Calculated properties

DFT-r2SCAN predicts that YScCo4Si2B2 [P4/mmm] has a ρ<sub>calc</sub> of 5.90 g/cc, an energy above the convex hull of competing phases of 68 meV per atom, an atomisation energy per atom of 5.47 eV per atom and a DOS at the Fermi level of 0.44 per eV per atom.
r²SCAN+rVV10 predicts that SnF<sub>3</sub> [R-3] has a ρ<sub>calc</sub> of 4.63 g/cc, an energy above the convex hull of competing phases of 37 meV per atom and an atomisation energy per atom of 4.14 eV per atom.
DFT-r2SCAN predicts that LiMg<sub>2</sub>TcN<sub>4</sub> [I-42m] has a ρ<sub>calc</sub> of 3.46 g/cc and an atomisation energy per atom of 4.48 eV per atom.
r²SCAN+rVV10 predicts that La<sub>2</sub>GeI<sub>2</sub> [R-3m] has a ρ<sub>calc</sub> of 5.35 g/cc, an energy above the convex hull of competing phases of -16 meV per atom and an atomisation energy per atom of 4.58 eV per atom.
DFT-r2SCAN gives Cu<sub>3</sub>MgS<sub>8</sub> [P2/m] a ρ<sub>calc</sub> of 3.81 g/cc, an atomisation energy per atom of 3.46 eV per atom and a DOS at the Fermi level of 0.447 per eV per atom.
DFT-r2SCAN predicts that Cs<sub>4</sub>BaSb<sub>2</sub> [R3m] has a ρ<sub>calc</sub> of 4.24 g/cc, an energy above the convex hull of competing phases of 83 meV per atom and an atomisation energy per atom of 2.06 eV per atom.
r²SCAN+rVV10 predicts that KVTeO<sub>6</sub> [Pnma] has a ρ<sub>calc</sub> of 4.22 g/cc, an energy above the convex hull of competing phases of -23 meV per atom and an atomisation energy per atom of 4.74 eV per atom.
DFT-r2SCAN predicts that LiNpO4 [R-3m] has a ρ<sub>calc</sub> of 7.25 g/cc and an atomisation energy per atom of 5.35 eV per atom.